Calculated properties

We ran HSE06 on r2SCAN geometries on an O atom (bonded to 1 In, 1 Ga and 2 Zn; 3.62 Å from the defect) at an O vacancy (charge +2; the missing O was bonded to 2 Ga and 1 Zn; nearest metals Ga at 1.6 Å, Zn at 1.9 Å, Zn at 2.5 Å, Ga at 2.8 Å and Zn at 3.1 Å) in InGaZnO4 with an amorphous structure (remark: such values missed their lab check; a learned potential made the glass; includes a lasting rearrangement of the glass) and found that its quadrupole coupling C_Q of ¹⁷O is -2.25 MHz.